Simulation summary

When Ba3FeNb32O56 (space group P1) is calculated with r2SCAN (remark: the magnetic order is undecided), the site magnetic moment (max.) is 3.22 μB and the saturation magnetization is 0.04 T.
When NiZnP (space group P4/nmm) is calculated with r2SCAN, the volume per atom is 13.0 Å³ per atom.